Computed values

Formula & Case & Method & Remark & Shortest bond length As-Ga [Å] & Longest bond length As-Ga [Å] & Bond length As-Ga (to the adsorbate) [Å] \\
\hline
bare, unpassivated (110) GaAs & surface As atom (bonded to 3 Ga, and to Ga of the adsorbate; 0.2 Å below the adsorbate-free surface's top heavy atom) beside reacted GaMe3 (split into C2H6Ga (on As) and CH3 (on Ga)), coverage 0.74 × 10¹⁴ cm⁻² & r²SCAN+rVV10 & other products may be lower & 2.42 & 2.55 & 2.43 \\